Calculated properties

Mo self-diffusion along the coincidence interface of Mo(110) with Ta-terminated WC-type TaN(0001), 15:14 heterointerface supercell, azimuthal angle 0.4°, misfit strain of 1.4% and -0.7% accommodated in TaN by RPBE (remark: the same calculation in r2SCAN missed its lab check; an idealized interface) -> E_a along [-111], with any defect formation energy included 3.88 eV, E_a along [1-12], with any defect formation energy included 3.61 eV
single Mo adatom on the Cu(110) surface by r²SCAN+rVV10 (remark: functionals disagree on its spin) -> nearest-neighbour distance to Cu at the saddle point for the most facile hop 2.45 Å, saddle-point height over the outermost atom of the clean surface, lowest-energy hopping path 1.35 Å, Bader charge at the saddle point of the lowest-barrier hop 0.41 e, absolute value of the Hirshfeld-projected spin moment on the adatom, easiest-hop TS 3.70 Bohr magnetons